Calculated properties

At the PBEsol ΔSCF on r²SCAN+rVV10 geometries level, a C atom (in C6H18SbSi2Sn; bonded to 3 H and Si; one of 6 alike) of the adsorbed product of the step O-SnCl* + Sb(SiMe3)3 → O-Sn(Sb(SiMe3)2)* + SiMe3Cl (earlier: SnCl2 binds at O-H and loses Cl as HCl) on α-cristobalite SiO2(101) with 4.9 single silanols per nm² (coverage 0.61 per nm²) (remark: not checked against measurements; the product may have lower forms; less sure, as electrons probably drifted into a level that the hole pulls down) shows a core-level C 1s binding-energy shift (relative to C bonded to 3 H and Si in gaseous Sb(SiMe3)3) of -0.18 eV. According to PBEsol ΔSCF on r²SCAN+rVV10 geometries, a C atom (in C6H18N3Zr; bonded to 3 H and N; one of 6 alike) of the adsorbed product of the step Zr(NMe2)4 → Zr(NMe2)3* + NMe2* on bare monoclinic HfO2(-111) (coverage 0.76 per nm²) (remark: not checked against measurements; the product may have lower forms) has a shift in C 1s binding energy from C bonded to 3 H and N in gas-phase Zr(NMe2)4 (mean over 8 atoms) of -0.14 eV. At the HSE06 ΔSCF on r²SCAN+rVV10 geometries level, a C atom (in a molecule with no bond to the surface; bonded to N and 3 C; one of 2 alike) of intact adsorbed W(NtBu)2(NMe2)2 on hydroxylated α-Al2O3(0001), with 15.3 bridging OH per nm² (coverage 0.73 per nm²) (remark: not checked against measurements) shows a core-level C 1s binding-energy shift (relative to C bonded to N and 3 C in gaseous W(NtBu)2(NMe2)2) of -0.65 eV. According to RPBE ΔSCF on r²SCAN+rVV10 geometries, a C atom (in C2H6Si; bonded to 3 H and Si; one of 2 alike) of the adsorbed product of the step SiMe3* → SiMe2* + Me* (earlier: SiMe3(NMe2) dissociates at its bond to NMe2) on clean Rh(111) (1.01 nm⁻² coverage) (remark: not checked against measurements; the product may have lower forms) has a core-level C 1s binding-energy shift (relative to C bonded to 3 H and Si in gaseous SiMe3(NMe2), after adding the adsorbate-free surface's work function) of -1.07 eV. According to RPBE ΔSCF on r²SCAN+rVV10 geometries, a C atom (in C2H6N; bonded to 3 H and N; C-N 1.44 Å) of the adsorbed product of the step Ta(NMe2)5 → Ta(NMe2)4* + NMe2* on clean Ru(0001) (0.99 nm⁻² coverage) (remark: not checked against measurements; the product may have lower forms) has a C 1s BE shift (adsorbate-free surface WF added, ref. C bonded to 3 H and N in PDMAT gas) of -0.27 eV. At the PBEsol ΔSCF on r²SCAN geometries level, Be on Si's site next to Ga on Si's site in 4H-SiC [P63mc] (4H polytype, charge -1, on the Si site with 4 C at 1.89 to 1.90 Å, atom: C with 2 Si at 1.83 Å, 1 Be at 1.84 Å and 1 Ga at 2.06 Å, 1.8 Å from the defect) (remark: such values missed their lab check; the ground state's spin is unsure; less sure, as charge may have moved towards the hole) shows a C 1s binding energy shift with respect to the corresponding site in the pristine bulk of -1.17 eV and a C 1s BE shift referenced to the mean over C sites in the pristine host of -1.15 eV. According to PBEsol ΔSCF on r²SCAN+rVV10 geometries, a C atom (bonded to H and 2 C, and to Ru of the surface; one of 4 alike) of intact adsorbed (benzene)(1,3-cyclohexadiene)ruthenium on bare RuAl(110) (coverage 1.00 per nm²) (remark: not checked against measurements; partly dissociated, with a bond stretched by over 18%; at best metastable, as a reacted form is lower) has a core-level C 1s binding-energy shift (relative to C bonded to H, 2 C and Ru in gaseous Ru(C6H6)(chd), a weighted mean over 8 such atoms, after adding the adsorbate-free surface's work function) of -1.13 eV. At the r²SCAN ΔSCF on r²SCAN+rVV10 geometries level, a C atom (in C11H10Co2O5; bonded to O and Co, and to Cu of the surface; C-O 1.17 Å, C-Co 1.84 Å, C-surface Cu 2.05 Å; one of 2 alike) of the adsorbed product of the step CCTBA → CO* + C11H10Co2O5* (CCTBA dissociates at its Co-C bond) on clean Cu(111) (1.14 nm⁻² coverage) (remark: not checked against measurements; the product may have lower forms) shows a core-level C 1s binding-energy shift (relative to C bonded to O and Co in gaseous CCTBA, a mean over 6 such atoms, after adding the adsorbate-free surface's work function) of -2.33 eV, an initial-state part of the C 1s shift (relative to C bonded to O and Co in gaseous CCTBA, a mean over 6 such atoms, after adding the adsorbate-free surface's work function) of 0.47 eV and a final-state (screening) part of the C 1s shift (relative to C bonded to O and Co in gaseous CCTBA, a mean over 6 such atoms, after adding the adsorbate-free surface's work function) of -2.80 eV. At the r²SCAN ΔSCF on HSE06 geometries level, a C atom (bonded to 1 H at 1.07 Å and 3 Si at 1.82 to 1.85 Å; bonded to the added H; 1.5 Å into the 4H-SiC from the interface at the Si face (0001) of 4H-SiC) at a regular C-C bond with added 2 H (charge 0; 0.6 Å into the 4H-SiC from the interface at the Si face (0001) of 4H-SiC) in a stack of 4H-SiC with SiO<sub>2</sub> films on its polar faces (model 4) (remark: atoms' shifts narrowly missed their lab check; one small model of the interface; the named bond stays whole, and another breaks) shows a defect-induced shift in the C 1s binding energy of the same atom of -0.95 eV. At the RPBE ΔSCF on r²SCAN+rVV10 geometries level, a C atom (bonded to 3 H and O; one of 3 alike) of intact adsorbed SiPh(OMe)3 on clean Mo(110) (0.65 nm⁻² coverage) (remark: not checked against measurements) shows a core-level C 1s binding-energy shift (relative to C bonded to 3 H and O in gaseous SiPh(OMe)3, after adding the adsorbate-free surface's work function) of -0.95 eV. According to PBEsol ΔSCF on r²SCAN+rVV10 geometries, a C atom (in C5H7O2; bonded to H and 2 C) of reacted acetylacetone (enol) (split into C5H7O2 (on Zr) and H (on O)) on pristine monoclinic ZrO<sub>2</sub>(001) (0.93 nm⁻² coverage) (remark: not checked against measurements; the surface is metastable, as it has a lower form; other products may be lower) has a ΔBE(C 1s) vs. C bonded to H and 2 C in Hacac(g) of 0.12 eV. At the CCSD(T) with a fixed core hole on r²SCAN+rVV10 geometries level, a C atom (bonded to 2 H and 2 C) of gaseous cyclopentadiene (CpH) (molecule in vacuo) shows a carbon 1s core-electron binding energy shift (ΔCEBE) from C bonded to 4 H in gaseous CH<sub>4</sub> of 0.05 eV. At the r²SCAN ΔSCF on r²SCAN+rVV10 geometries level, a C atom (in CH3Al; bonded to 3 H and Al) of the adsorbed product of the step AlMe2* → AlMe* + Me* (earlier: AlMe3 monomer dissociates at its bond to Me) on bare wurtzite ZnO(10-10) (coverage 0.75 per nm²) (remark: not checked against measurements; the product may have lower forms) shows a C 1s XPS chemical shift vs. gas-phase Al(CH3)3 (its C bonded to 3 H and Al) of -0.62 eV, an initial-state contribution to the C 1s core-level shift relative to C bonded to 3 H and Al in gas-phase AlMe3 of 0.78 eV and a C 1s core-level shift, final-state (screening) term, referenced to C bound to 3 H and Al in gaseous Al(CH3)3 of -1.40 eV. At the HSE06 ΔSCF on r²SCAN+rVV10 geometries level, a C atom (in C16H40N4Ta, which has no bond to the surface; bonded to N and 3 C) of reacted Ta(NtBu)(NEt2)3 (turned into C16H40N4Ta (with H from the slab, with no bond to the surface)) on β-Si<sub>3</sub>N<sub>4</sub>(0001) (6.0 OH/nm², 6.0 NH/nm²) (0.67 nm⁻² coverage) (remark: not checked against measurements; the surface is metastable, as it has a lower form; other products may be lower) shows a core-level C 1s binding-energy shift (relative to C bonded to N and 3 C in gaseous Ta(NtBu)(NEt2)3) of 1.17 eV. At the PBEsol ΔSCF on r²SCAN+rVV10 geometries level, a C atom (bonded to 3 H and N; 2.6 Å above the adsorbate-free surface's top heavy atom; one of 5 alike) of intact adsorbed HfCp(NMe2)3 on bare (010)-oriented β-Ga<sub>2</sub>O<sub>3</sub> surface (0.73 nm⁻² coverage) (remark: not checked against measurements; the surface is metastable, as it has a lower form; partly dissociated, with a bond stretched by over 18%; a bond of the surface opens) shows a C 1s core-level shift relative to C bonded to 3 H and one N in gas-phase CpHf(NMe2)3 of 0.58 eV. According to r²SCAN ΔSCF on r²SCAN+rVV10 geometries, a C atom (bonded to 3 H and C; one of 2 alike) of intact adsorbed AlMe2(OiPr) on F–Si(100)(2×1) with one Si–F bond per dimer atom (0.85 nm⁻² coverage) (remark: not checked against measurements; at best metastable, as a reacted form is lower) has a chemical shift of the C 1s binding energy against C with 3 H and one C as neighbours in the free AlMe2(OiPr) molecule of 0.55 eV, an initial-state part of the C 1s shift (relative to C bonded to 3 H and C in gaseous AlMe2(OiPr)) of 1.82 eV and a final-state effect on the C 1s binding-energy shift with respect to C bonded to 3 H and C in gaseous dimethylaluminum isopropoxide of -1.27 eV. At the r²SCAN ΔSCF on r²SCAN+rVV10 geometries level, a C atom (bonded to 3 C, and to W of the surface) of intact adsorbed Pt(MeCp)Me3 on clean W(110) (0.88 nm⁻² coverage) (remark: not checked against measurements; partly dissociated, with a bond stretched by over 18%; at best metastable, as a reacted form is lower) shows a core-level C 1s binding-energy shift (relative to C bonded to 3 C and Pt in gaseous Pt(MeCp)Me3, after adding the adsorbate-free surface's work function) of -1.01 eV, an initial-state part of the C 1s shift (relative to C bonded to 3 C and Pt in gaseous Pt(MeCp)Me3, after adding the adsorbate-free surface's work function) of 1.53 eV and a final-state (screening) part of the C 1s shift (relative to C bonded to 3 C and Pt in gaseous Pt(MeCp)Me3, after adding the adsorbate-free surface's work function) of -2.54 eV. According to PBEsol ΔSCF on r²SCAN+rVV10 geometries, a C atom (bonded to F, and to N and 2 Ti of the surface) of intact adsorbed CF on bare TiN(100) (coverage 0.86 per nm²) (remark: not checked against measurements; at best metastable, as a reacted form is lower) has a C 1s BE shift from C with 4 bonded H neighbors in CH<sub>4</sub> vapor (WF of the adsorbate-free surface added) of -2.81 eV. According to HSE06 ΔSCF on r²SCAN+rVV10 geometries, a C atom (bonded to 3 H and C) of intact adsorbed EtOH on clean anatase TiO<sub>2</sub>(101) surface (0.86 nm⁻² coverage) (remark: not checked against measurements) has a C 1s core-level shift relative to C bonded to 3 H and C in gas-phase EtOH of -0.28 eV. At the HSE06 ΔSCF on r²SCAN+rVV10 geometries level, a C atom (bonded to H and 2 C; one of 5 alike) of intact adsorbed aniline on clean Ge(100)-p(2×2) surface with asymmetric dimers (0.78 nm⁻² coverage) (remark: not checked against measurements; less sure, as electrons probably drifted into a level that the hole pulls down) shows a carbon 1s core-level binding-energy shift relative to C bonded to H and 2 C in gaseous aniline, a mean over 5 such atoms of 0.04 eV. At the r²SCAN ΔSCF on r²SCAN+rVV10 geometries level, a C atom (bonded to 3 H and C, and to Ti of the surface) of intact adsorbed SiH3(NiPr2) on bare (001) surface of C54-TiSi<sub>2</sub> (0.64 nm⁻² coverage) (remark: not checked against measurements; the thin slab distorts; the surface is metastable, as it has a lower form; a bond of the surface opens) shows a C 1s binding energy shift with respect to C bound to 3 H and another C in gaseous SiH<sub>3</sub>(NiPr<sub>2</sub>) (adsorbate-free surface's work function added) of -1.47 eV, a ΔBE_initial(C 1s) vs C bonded to 3 H and C in gas-phase SiH<sub>3</sub>(NiPr<sub>2</sub>) (adsorbate-free surface WF added) of 0.95 eV and a final-state term of the C 1s CLS (ref. C bound to 3 H and C in SiH<sub>3</sub>(NiPr<sub>2</sub>) gas, adsorbate-free surface WF added) of -2.42 eV. According to r²SCAN ΔSCF on r²SCAN+rVV10 geometries, a C atom (in C5MoO5; bonded to O and Mo; one of 2 alike) of the adsorbed product of the step Mo(CO)6 → Mo(CO)5* + CO* on clean Ta(110) (0.81 nm⁻² coverage) (remark: not checked against measurements; the product may have lower forms) has a C 1s core-level shift (work function of the adsorbate-free surface added) with respect to C bound to O and Mo in gaseous molybdenum hexacarbonyl of -2.73 eV, an initial-state part of the C 1s shift (relative to C bonded to O and Mo in gaseous hexacarbonylmolybdenum, after adding the adsorbate-free surface's work function) of -0.20 eV and a final-state (screening) part of the C 1s shift (relative to C bonded to O and Mo in gaseous hexacarbonylmolybdenum, after adding the adsorbate-free surface's work function) of -2.53 eV. According to PBEsol ΔSCF on r²SCAN+rVV10 geometries, a C atom (bonded to N and 2 C) of intact adsorbed aniline on bare (111) surface of cubic bixbyite In<sub>2</sub>O<sub>3</sub> (0.56 nm⁻² coverage) (remark: not checked against measurements) has a C 1s core-level shift relative to C bonded to N and 2 C in gas-phase aniline of 0.31 eV. According to r²SCAN ΔSCF on r²SCAN+rVV10 geometries, a C atom (in C2H5; bonded to 2 H and C, and to Si of the surface) of reacted ZnEt2 (split into C2H5Zn (on Ge and O) and C2H5 (on Si)) on Si<sub>0.5</sub>Ge<sub>0.5</sub>(100) slab with one Si-bound OH and one Ge-bound H per dimer, alternating between the two sides of the row (0.82 nm⁻² coverage) (remark: not checked against measurements; one random arrangement of the alloy; other products may be lower) has a C 1s XPS binding-energy shift relative to C bonded to 2 H, C and Zn in gas-phase DEZn of -1.03 eV, an initial-state contribution to the C 1s core-level shift relative to C bonded to 2 H, C and Zn in gas-phase ZnEt2 of 0.68 eV and a final-state (screening) part of the C 1s shift (relative to C bonded to 2 H, C and Zn in gaseous ZnEt2) of -1.71 eV.